DFT results

Task: estimate the PW6B95-D3(BJ)//ωB97X-D3(BJ) result for the gas-phase silylation Cu(iPr-amd) + SiH4 → Cu(SiH3) + HiPr-amd (HiPr-amd: N,N'-diisopropylacetamidine, iPr-amd: N,N'-diisopropylacetamidinate) (remark: not checked against measurements).
Answer: 298 K activation enthalpy for the singlet channel measured from the separated-reactant asymptote -8.8 kJ mol⁻¹

Q: What does PBE0-D3(BJ)//ωB97X-D3(BJ) give for the homogeneous gas reaction WOF$_4$ + HI → W(OH)F$_4$I (addition route) (remark: not checked against measurements)?
A: The 298 K activation enthalpy for the singlet channel measured from the separated-reactant asymptote is 83.0 kJ mol⁻¹.